DFT results

Formula; Symmetry; System; Functional; Result
Cu2Ag2Zn; I4/mmm; on the lattice of Pd2Ag2Zn; hybrid DFT (HSE06); DOS near E_F (about ±0.2 eV) 0.258 states/eV per atom
MgZr2Al; P4/mmm; -; MS2; "DOS near E_F (about ±0.2 eV) 0.854 states/eV per atom; mean Fermi speed 3.168 10⁵ m/s"